DFT results

TiO2 in the rutile structure with In on 1 of the Ti sites and H on 1 of the interstitial sites in 8 formula units, lowest in energy of the configurations sampled, zero-stress P1 structure, undistorted rutile axes a ≤ b, monodomain at 0 K with strain held fixed
functional: r²SCAN+rVV10 with its own Born charges and ε∞
remark: this method missed its lab check; undoped rutile TiO2 comes out much too soft
static dielectric constant ε0 in the a direction: 83.3
static dielectric tensor component εbb: 78.3
static εr along c: 71.3

ZnO, Ti-on-Zn substitution, in the q = +2 charge state
functional: r²SCAN
Ti displacement from the ideal lattice site: 0.01 angstrom

tetragonal ZrO2 in P42/nmc with La at 6.25% and Si at 3.12% of the cation sites and O vacancies at 1.56% of the O sites for charge neutrality, zero stress, one Zr29La2SiO63 special quasirandom structure (SQS)
functional: HSE
remark: the same calculation in r2SCAN+rVV10 missed its lab check
⟨ε^S⟩, static relative permittivity: 38.8
minimum principal value of the static relative permittivity tensor at fixed strain: 21.7
intermediate principal static dielectric constant (strain-clamped): 45.8
maximum principal value of the clamped static dielectric tensor (constant strain): 48.9

reaction Si(CH3)3(N(C(CH3)(NCH(CH3)2))(CH(CH3)2))* → iPr-amd* + Si(CH3)3* on Co(0001), iPr-amd: N,N'-diisopropylacetamidinate
functional: RPBE//rev-vdW-DF2
remark: not checked against measurements
surface reaction energy ΔE, each adsorbate in its own cell: -0.17 eV

interstitial hydrogen in low-density amorphous InGaZnO4 (5.53 g/cm³), averaged across sites, EF at the CBM, relative to half the H2 energy
functional: HSE06 (relaxed in HSE06)
remark: a learned potential made the glass; not checked against measurements
formation energy in charge state +1: -0.54 eV
E_form at charge -1 (only hydride sites included at charge -1): 0.80 eV

product complex in the WO(SiH3)F3 + SiH3F silylation channel of the gas-phase WOF4 + Si2H6 reaction, multiplicity = 1
functional: ωB97X-D3(BJ)
distance between the Si and F atoms that become bonded in the reaction: 1.64 angstrom
Si-F Mayer bond order (bond formed by the reaction): 0.88

CHNH* → HCN* + H* on N/Ti-terminated TiN(100)
functional: harmonic transition-state theory on r²SCAN+rVV10//rev-vdW-DF2
remark: the same calculation in rev-vdW-DF2 missed its lab check on barriers
log10 k_fwd (s⁻¹) at 200 °C: -2.0
log10 k_fwd (s⁻¹) at 300 °C: 0.7
log10 k_fwd (s⁻¹) at 400 °C: 2.7
log10 of the reverse rate coefficient in s⁻¹ per surface site at 300 °C, for unit coverages of the reacting species: 6.3

amorphous oxide of In and Zn in the atomic ratio 1:5, O atom (bonded to 1 In and 3 Zn; to 1 In and 2 Zn without the defect; 3.61 Å from the defect) at interstitial H (charge -1; as a hydroxyl; nearest metals Zn at 2.4 Å, Zn at 2.5 Å, In at 2.6 Å, Zn at 2.7 Å and In at 2.9 Å)
functional: LAK on r²SCAN geometries
remark: such values missed their lab check; a learned potential made the glass; it may ionize in a larger cell; metals trap two of the electrons, and in HSE06 such forms are almost never as stable as charge +1
C_Q (e²qQ/h) of ¹⁷O: 3.96 MHz

Si(100)-(2×1), with one Cl on each dimer atom, after replacing 0.8 Cl per nm² by F, 1.18 nm² cell
functional: HSE06//r²SCAN+rVV10
remark: r2SCAN+rVV10 missed its lab check on level shifts
E_VBM − E_vac for the upper half of the slab: -6.58 eV
CBM of the slab's upper half vs. vacuum: -4.86 eV

α-Al2O3 (#167), Si interstitial
functional: G0W0@r²SCAN + r²SCAN relaxation energies
remark: a lower state may be missing; a charge may not be stable; an unsure finite-size correction; the host's gap may be too narrow; not converged with the cell's size; not checked against measurements
ε(4-/2-) − Ev: 8.77 eV

NiYGe2 (#63), r²SCAN geometry, a < c < b setting
functional: GGA-PBEsol
Sharvin conductance per unit area through the (111) plane: 0.540 ×10¹⁵ S/m²

monoclinic HfO2, Co-on-Hf substitution, charge -1, spin 2, about C1 symmetry, nucleus: O with 1 Co at 1.92 Å and 2 Hf at 2.04 to 2.12 Å, 1.92 Å from the atom with the most spin
functional: HSE
Np↑ − Np↓ in the atom's PAW sphere: 0.157 electrons

hydrogenated amorphous silicon carbide (a-SiC:H, 42 at.% H, Si40C44H60 cell), reaction Si-C + H2 → Si-H + H-C of one molecule with one Si-C bond, at one 1.88 Å bond picked as typical, with the attacked Si bonded to 1 H and 3 C, and the leaving C to 2 H and 2 Si at angles of 108°, 111° and 112° to the bond, with the molecule beside it, before it reacts
functional: r²SCAN+rVV10
remark: the glass is a bond-switching model
Si(attacked)–C(leaving) distance: 1.88 angstrom
Si–H distance (attacked atom to the molecule's attacking atom): 3.18 angstrom
r(attacking H···transferred H): 0.74 angstrom
distance between the leaving-group carbon and the transferring hydrogen: 3.14 angstrom

aqueous-phase scission of the aluminum–oxygen bond in Al(OH)2(H2O)-OAl(OH)2(H2O) (a molecular model for Al2O3) by H3PO4, 3 additional explicit H₂O, etchant at 1 mol L⁻¹, path starting with binding of the new group at the metal center
functional: ωB97M-V/C-PCM//B3LYP-D4
remark: this method missed its lab check; the metal has fewer neighbors than in many solids, so may react far more easily than its film; the metal may hold too few waters; ωB97M-V's barriers on metals are below measured ones; forms with a further bridge, which can be much lower, were left out
ΔG‡ at 25 °C (maximum rise in G from the reactants or any prior minimum): 66.5 kJ mol⁻¹
lg(k/s⁻¹) per bond from Eyring theory at 25 °C and c(etchant) = 1 mol/L: 1.1

BN (#216), W-on-B substitution, neutral charge state with 1 unpaired electron
functional: r²SCAN + T-matrix and Boltzmann transport
remark: this method missed its lab check; leaves out scattering by the defect's spin or reorientation; the force constants are rough
κ_lat(300 K) at a defect concentration of 1×10¹⁷ cm⁻³: 798 W/mK
lattice thermal conductivity (LTC) with 1 × 10^18 defects/cm^3 at T = 300 K: 750 W/mK
kL (300 K, defect conc. 1e19 cm⁻³): 587 W/mK
phonon thermal conductivity at 300 K and a defect density of 1 × 10²⁰ cm⁻³: 250 W/mK
phonon heat conductivity for 1 × 10²¹ defects per cubic centimeter at 300 K: 49.9 W/mK

adsorbed S atom on the Mo(110) surface, S at its most stable site, 1.8 atoms/nm²
functional: rev-vdW-DF2
S z-coordinate relative to the top atoms of the clean slab (positive towards vacuum): 1.73 angstrom
closest sulfur–molybdenum contact distance: 2.39 angstrom
net Bader charge of S: -0.81 e

Si32P4O74 model of phosphosilicate glass with one phosphorus atom per eight silicon atoms, one HF molecule, single-cell bottleneck in a ring containing 7 silicon, 2 phosphorus and 9 oxygen atoms, center-to-nearest-atom distance 2.3 Å in the pristine glass, closest approach 1.70 Å between H and O
functional: rev-vdW-DF2 on r²SCAN+rVV10 geometries
remark: not checked against measurements; the glass is a bond-switching model
Ea for permeation (highest transition state on the easiest route through the glass vs. the free gas): -0.02 eV
energy barrier for diffusion along the easiest path through the glass (highest point minus lowest-energy site): 0.56 eV

pair of neutral Y and Cs atoms in vacuum, best candidate found for the electronic ground state
functional: scalar-relativistic r²SCAN
E_HOMO at R = 0.35 Å: -4.39 eV
E_HOMO at R = 0.4 Å: -4.33 eV
E_HOMO at R = 0.45 Å: -4.30 eV
E_HOMO at R = 0.5 Å: -4.80 eV
E_HOMO at R = 0.6 Å: -3.39 eV
E_HOMO at R = 0.7 Å: -3.35 eV

α-cristobalite SiO2(101) with 4.9 single silanols per nm², reaction O-H* + SiHCl3 → O-SiCl3* + H2 (first ligand exchange), 1.63 nm² cell
functional: transition-state theory on HSE06-D3(BJ)//r²SCAN+rVV10 with a ωB97M-V cluster correction
remark: r2SCAN+rVV10 missed its lab check on barriers
log10 of the rate constant (s⁻¹) for reaction from the adsorbed state at 300 °C: -1.5
log10 of the rate constant (s⁻¹) for reaction from the adsorbed state at 400 °C: 0.5

Ta on Si's site in a stack of amorphous SiO2 between TaN(001) electrodes with 4.0 more O per nm², 2.2 Å from the electrode's outer plane at interface 1, at a site bonded to 4 O, 8.0×10¹³ per cm²
functional: GGA-PBEsol
remark: one site in one model; the defect moves or rebonds away from this site; includes another atom's leaving its site
Bader electrons gained by the electrode from the defect: 0.49
atoms-in-molecules (AIM) net charge on the tantalum atom: 2.83 e

a-In–Ga–Zn–O with cation ratio In:Ga:Zn = 1:1:2, O atom (bonded to 2 In and 2 Zn; 3.56 Å from the defect) at interstitial H (charge -1; as H on metal; nearest metals Zn at 1.7 Å, In at 1.9 Å, Ga at 2.9 Å, Zn at 3.4 Å and Zn at 3.5 Å)
functional: HSE06 on r²SCAN geometries
remark: such values missed their lab check; a learned potential made the glass; usually not the lowest form at this charge
C_Q (e²qQ/h) of ¹⁷O: 1.56 MHz

the reaction CH3CH2CH* → CH3CH2C* + H* on Si-terminated IrSi(011) (axes b < a < c)
functional: r²SCAN+rVV10//rev-vdW-DF2
remark: the same calculation in rev-vdW-DF2 missed its lab check
activation energy from the adsorbed reactant: 1.19 eV

the aqueous cleavage of the Si-Ge bond of SiH2(GeH3)-GeH3 (a cluster model of SiGe) by water (helped by H3PO4), 3 further explicit waters, etchant at 1 mol/L, direct path with no adduct
functional: ωB97M-V/C-PCM//B3LYP-D4
remark: this method missed its lab check; the change with temperature is unreliable; ωB97M-V's barriers for Ge and SiGe are far above those from measured etch rates
lg(k/s⁻¹) per bond from Eyring theory at 80 °C and c(etchant) = 1 mol/L: -9.0
lg(k/s⁻¹) per bond from Eyring theory at 160 °C and c(etchant) = 1 mol/L: -6.7

Ir (Fm-3m), step along [010] on the (100) surface, unreconstructed, one layer high, from the vicinal (501) surface with terraces 9.6 Å wide, for the Ir atom with 9 neighbours within 3.25 Å
functional: GGA-PBEsol
atomic shift from the bulk-truncated position perpendicular to the vicinal plane (positive toward the vacuum): -0.03 angstrom
average relative bond-length change Δd/d_bulk: -1.0 %
centroid of the occupied d-projected DOS with respect to EF: -3.22 eV